Calculated properties

compound  symmetry  functional  remark  result
MgZnSeTe  Cc  r2SCAN  -  orientationally averaged effective hole mass (harmonic average) 0.437 mₑ; max. Γ phonon freq. (computed cell) 287.9 cm-1; excess enthalpy over a mechanical mixture of I-42d Zn2SeTe and I-42d Mg2SeTe 11.84 meV per atom
potassium lithium copper bromide KLiCu2Br4  I222  r2SCAN  -  orientationally averaged effective hole mass (harmonic average) 1.159 mₑ
Na2Mg2PSb  P4mm  BLYP  -  orientationally averaged effective hole mass (harmonic average) 0.506 mₑ; isotropic shear modulus μ (Hill approximation) 14.67 GPa; modulus of elasticity (Hill average) 37.74 GPa; elastic constant C11 67.51 GPa; elastic constant C12 4.62 GPa
Hg3Se2Te  C2  r2SCAN  -  orientationally averaged effective hole mass (harmonic average) 0.744 mₑ
BaSrTiTe4  P21/m  PBEsol  doubtful  orientationally averaged effective hole mass (harmonic average) 0.562 mₑ
sodium gold chloride Na4AuCl3  Pm-3m  EV93  doubtful  orientationally averaged effective hole mass (harmonic average) 2.759 mₑ
Ga3Al2BAs6  P3m1  r2SCAN  -  orientationally averaged effective hole mass (harmonic average) 0.141 mₑ
LiKSSe4  I-4  r2SCAN  doubtful  orientationally averaged effective hole mass (harmonic average) 1.270 mₑ